Computed values

Mn3Si in Fm-3m, No. 225, substitutional tin impurity at the manganese site (SnMn) (next to 8 Mn), 1 in 24; r²SCAN (remark: doubtful: the cells may be in different spin or electronic states, so their differences needn't come from the stated change); substitution energy: -0.1 eV
ScNi, (110) film, about 9 Å thick; BEEF-vdW; work function: 3.6 eV